Simulation summary

[r2SCAN+rVV10] hydroxylated α-Al2O3(0001), with 5.1 terminal OH and 5.1 bridging OH per nm², band of the O-H stretch of OH bonded to Al (7 modes per cell), 1.4 nm² cell: mean length of the stretching bonds = 0.957 Å, Cartesian force constant between the bond's two atoms (along the bond) = 51.9 eV/Å²
[GGA-PBEsol] α-quartz SiO2(10-10) with 7.6 vicinal silanols per nm², band of the O-H stretch of weakly hydrogen-bonded OH bonded to Si (5 modes per cell), 1.3 nm² cell: mean length of the stretching bonds = 0.989 Å
[r2SCAN+rVV10] adsorbate-free Si(100) with tilted dimers in a p(2×2) arrangement, band of the Mo-O stretch of O bonded to Mo and Si (mixed with the skeletal bend at Si bonded to O and three Si; one mode per cell) at the reacting site after the step MoO2Cl2 → MoO2Cl* + Cl*, 1.2 nm² cell (remark: the product may have lower forms): mean length of the stretching bonds = 1.912 Å, Cartesian force constant between the bond's two atoms (along the bond) = 16.9 eV/Å², share of the named motion in the band = 65 %
[rev-vdW-DF2] β-phase Si3N4 (0001) surface with areal densities of 6.0 NH2/nm² and 6.0 NH/nm², band of the antisymmetric C-H stretch of CH3 bonded to C (2 modes per cell) at the reacting site after the step N-H* + Si(nPr)Cl3 → N-Si(nPr)Cl2* + HCl, 1.5 nm² cell (remark: the product may have lower forms): mean length of the stretching bonds = 1.103 Å
[rev-vdW-DF2] OH-covered monoclinic HfO2(-111) (2.3 terminal OH nm⁻², 2.3 bridging OH nm⁻²), band of the C-O stretch of CO bonded to Mo (the higher in wavenumber of 2 such; one mode per cell) at the reacting site after the step Mo(CO)6 → Mo(CO)5* + CO, 1.3 nm² cell (remark: the product may have lower forms): mean length of the stretching bonds = 1.154 Å